Computed values

r²SCAN with independent particles and HSE06's gap, at 589 nm predicts that K2TeSe (space group Pnma) has a birefringence at 589 nm, if that lies below the direct gap of 1.296 and a refractive index at 589 nm, if that lies below the direct gap of 2.72.
r²SCAN gives Ta2MoTcNi2B4 (space group Pmm2) a theoretical band gap of 0.00 eV.
r²SCAN predicts that the (11-20) surface plane of Co4Ge3Sb6Se3 (space group R-3) (spin polarisation off) (remark: may be polar) has a surface energy of 0.99 J/m².
r²SCAN+rVV10 gives the (201) surface plane of Rb6PdGe4Cl24 (space group C2/m) (remark: perhaps lowered by a distortion) a surface energy of 0.13 J/m².
r²SCAN+rVV10 gives Se5S (space group C2/c) a shear modulus of 9 GPa and a Young's modulus of 23 GPa.
r²SCAN+rVV10 gives LiAlSe2 (space group I-42d) (temperature: 300) a lattice thermal conductivity in its best direction at 300 K by the Boltzmann equation in r2SCAN of 14.32 W/(m K), a mean lattice thermal conductivity with one isotope of each element at 300 K by the Boltzmann equation in r2SCAN of 12.56 W/(m K), a share of the heat-carrying phonons' scattering that is by four-phonon collisions at 300 K by the Boltzmann equation in r2SCAN of 12.0 %, a free path beyond which half of the heat is carried at 300 K by the Boltzmann equation in r2SCAN of 107.1 nm, a lattice thermal conductivity along a at 300 K by the Boltzmann equation in r2SCAN of 10.54 W/(m K) and a lattice thermal conductivity along b at 300 K by the Boltzmann equation in r2SCAN of 10.54 W/(m K).
r²SCAN predicts that Mn3NiN antiperovskite has a shear modulus of 85 GPa and a Young's modulus of 212 GPa.
harmonic phonons in HSE06 (as a correction to r²SCAN's) predicts that BaPbZrPoO6 (space group C2/c) (element: Zr) has a lowest optical phonon at Γ (negative if imaginary) by HSE06 of -78 cm⁻¹, a highest phonon at Γ without the LO shift by HSE06 of 728 cm⁻¹, a lowest phonon among the waves that double the cell (negative if imaginary) by HSE06 of -66 cm⁻¹, a most imaginary phonon (negative, or 0 if there is none) by HSE06 of -78 cm⁻¹ and a top of the phonon spectrum by HSE06 of 728 cm⁻¹.
r²SCAN+rVV10 gives Li2CuBN2 (space group P42/mnm) a net moment of 0.00 μB per atom.
r²SCAN predicts that Ta2O3F3 (space group C2/c) has a bulk modulus of 163 GPa.
r²SCAN gives GdBiFe2O6 (space group P21/m) an energy of formation of -2.10 eV per atom.
r²SCAN+rVV10 gives CsRbMgGeTe4 (space group I-4) a volume of 39.2 Å³ per atom.